r²SCAN gives an O atom (bonded to 2 In and 2 Zn; 3.13 Å from the defect) at interstitial H (charge +1; as a hydroxyl; nearest metals Zn at 2.4 Å, Zn at 2.6 Å, In at 2.7 Å, Ga at 3.0 Å and In at 3.0 Å) in a-InGaZnO4 obtained at a quenching rate of 270 K ps⁻¹ (remark: such values missed their lab check; a learned potential made the glass; includes a lasting rearrangement of the glass) a quadrupole coupling C_Q of ¹⁷O of 2.78 MHz and a field-gradient asymmetry η of 0.58.
r²SCAN gives an O atom (bonded to 2 In and 1 Ga; 3.22 Å from the defect) at interstitial H (charge -1; as a hydroxyl; nearest metals Ga at 2.3 Å, In at 2.7 Å, Ga at 2.9 Å, In at 2.9 Å and Ga at 2.9 Å) in a-In–Ga–Zn–O with cation ratio In:Ga:Zn = 2:2:1 (remark: such values missed their lab check; a learned potential made the glass; metals trap two of the electrons, and in HSE06 such forms are almost never as stable as charge +1) a quadrupole coupling C_Q of ¹⁷O of -2.70 MHz and a field-gradient asymmetry η of 0.82.
HSE06 on r2SCAN geometries predicts that an O atom (bonded to 4 In; 3.77 Å from the defect) at interstitial H (charge +1; as a hydroxyl; nearest metals In at 2.4 Å, In at 2.6 Å, In at 2.7 Å, Zn at 2.7 Å and In at 3.1 Å) in a-In–Ga–Zn–O with cation ratio In:Ga:Zn = 4:1:1 (remark: such values missed their lab check; a learned potential made the glass) has a quadrupole coupling C_Q of ¹⁷O of 3.74 MHz.
r²SCAN predicts that an O atom (bonded to 4 In; 3.47 Å from the defect) at an O vacancy holding two H (charge +2; as one H on metal and a hydroxyl; the missing O was bonded to 4 In; nearest metals In at 2.0 Å, In at 2.3 Å, In at 2.4 Å, In at 3.0 Å and In at 3.7 Å) in a-In2O3 (remark: such values missed their lab check; a learned potential made the glass; the sign means little, as η is near 1) has a quadrupole coupling C_Q of ¹⁷O of -2.27 MHz and a field-gradient asymmetry η of 0.91.
LAK on r2SCAN geometries gives an O atom (bonded to 3 In and 1 Ga; 2.83 Å from the defect) at an O vacancy holding two H (charge 0; as two H on metals; the missing O was bonded to 3 In and 1 Zn; nearest metals In at 2.0 Å, In at 2.2 Å, In at 2.3 Å, Zn at 3.1 Å and Ga at 3.6 Å) in a-In–Ga–Zn–O with cation ratio In:Ga:Zn = 2:1:1 (remark: such values missed their lab check; a learned potential made the glass) a quadrupole coupling C_Q of ¹⁷O of -1.72 MHz.
HSE06 on r2SCAN geometries predicts that an O atom (bonded to 3 In; 3.80 Å from the defect) at an O vacancy (charge +2; the missing O was bonded to 3 In; nearest metals In at 2.1 Å, In at 2.2 Å, In at 2.3 Å, In at 3.2 Å and In at 3.3 Å) in a-In–Ga–Zn–O with cation ratio In:Ga:Zn = 3:1:1 (remark: such values missed their lab check; a learned potential made the glass) has a quadrupole coupling C_Q of ¹⁷O of 5.74 MHz.